| formula | system | method | remark | outward translational energy of desorbed HfF₂O (estimated, 21.6 eV recoil) [eV] | outward translational energy of desorbed HfF₂O (estimated, 22.73 eV recoil) [eV] | outward translational energy of desorbed HfF₂O (estimated, 25.16 eV recoil) [eV] |
|---|---|---|---|---|---|---|
| reconstructed bare m-HfO₂ (001), with O swapped for 2 F at 2.8 nm⁻² | recoil ejection of HfF2 from the surface, collective kick of the HfF₂ unit (shared ligands in) along the surface normal, outward, 4 Hf–O and 2 F–Hf bonds to the surface, Hf at −1.21 Å relative to the highest atom, 1.06 nm² cell, 0 K | r2SCAN molecular dynamics | not checked against measurements | 2.07 | 5.22 | 8.87 |